Computed values

Crystal & Space group & System & Method & Remark & Anisotropic ¹⁹³Ir hyperfine constant b (A∥ = a + 2b) [MHz] \\
\hline
alpha-Al₂O₃ & R3̄c & Ir interstitial defect, charge 0, spin 1/2, about C1 symmetry, nucleus: Ir with 5 O at 2.01 to 2.48 Å and 1 Al at 2.18 Å, part of the defect and with the most spin & DD-PBE0 on HSE06 geometries & transition-metal guests' couplings missed their lab check; this charge is never the stable one; the orbital term is left out, and may be large; the isotropic part lacks core polarization & -24.7 \\